* ordered Hf<sub>0.5</sub>Zr<sub>0.25</sub>Ti<sub>0.25</sub>Te<sub>2</sub> (C2/m), atomically thin sheet, thickness 1 layer: r2SCAN+rVV10 formation energy -0.9 eV/atom
* YZr<sub>5</sub>N<sub>6</sub> (C2/m): PET-OMat-S (machine-learned potential) (remark: without LO-TO splitting) highest optical phonon frequency at Γ 508 cm^-1